Simulation summary

alpha-Al2O3 (R-3c), Ge on Al's site next to a vacancy of Al, charge -1, spin 1/2, about C1 symmetry, nucleus: Al with 6 O at 1.83 to 1.96 Å, 1.87 Å from the atom with the most spin
functional: hybrid DFT (HSE06)
aluminum-27 nuclear quadrupole coupling eQV_zz/h: -1.86 MHz
EFG asymmetry parameter η: 0.34
N↑ − N↓ in the atom's Voronoi cell: -0.007 electrons
net s-electron spin within the atom's projector augmented-wave sphere: -0.003 electrons
spin-up minus spin-down p occupation in the atom's PAW sphere: -0.005 electrons
d contribution to the site's PAW-sphere spin magnetisation: -0.001 electrons

InGaZnO<sub>4</sub> (IGZO) (P2/m, #10), complex of an Al-on-Ga substitution and interstitial F, Ga and Zn ordered in rows, charge +2, spin 3/2, about C1 symmetry, nucleus: Al with 5 O at 1.82 to 1.96 Å and 1 F at 1.84 Å, part of the defect, 1.96 Å from the atom with the most spin
functional: r²SCAN on HSE06 geometries
aluminum-27 nuclear quadrupole coupling eQV_zz/h: 6.53 MHz
N↑ − N↓ in the atom's Voronoi cell: -0.008 electrons

w-aluminum nitride, Si-on-N substitution, charge 0, spin 1/2, about C1 symmetry, nucleus: Al with 4 N at 1.87 to 1.90 Å, 4.84 Å from the atom with the most spin, mean of 2 alike
functional: PBEsol on HSE06 geometries
remark: the sign means little, as η is near 1
aluminum-27 nuclear quadrupole coupling eQV_zz/h: 2.05 MHz

ferroelectric orthorhombic hafnia, Al-on-Hf substitution, charge +1, spin 1, about C1 symmetry, nucleus: Al with 6 O at 1.92 to 2.02 Å, part of the defect, 1.96 Å from the atom with the most spin
functional: hybrid DFT (HSE06)
remark: a lower, rearranged state exists; the electron may be partly the host's own
aluminum-27 nuclear quadrupole coupling eQV_zz/h: 6.35 MHz
EFG asymmetry parameter η: 0.48
N↑ − N↓ in the atom's Voronoi cell: -0.016 electrons
net s-electron spin within the atom's projector augmented-wave sphere: -0.005 electrons
spin-up minus spin-down p occupation in the atom's PAW sphere: -0.007 electrons
d contribution to the site's PAW-sphere spin magnetisation: -0.003 electrons

HfZrO<sub>4</sub> (HZO) (Pc, #7), complex of an Al-on-Hf substitution and an O vacancy defect, polar orthorhombic phase, Hf and Zr in alternate (001) planes, charge 0, spin 1/2, on the O site with 2 Hf and 2 Zr at a mean 2.19 Å, about C1 symmetry, nucleus: Al with 6 O at 1.90 to 2.14 Å, part of the defect, 3.79 Å from the atom with the most spin
functional: PBEsol on HSE06 geometries
aluminum-27 nuclear quadrupole coupling eQV_zz/h: -4.18 MHz
N↑ − N↓ in the atom's Voronoi cell: 0.003 electrons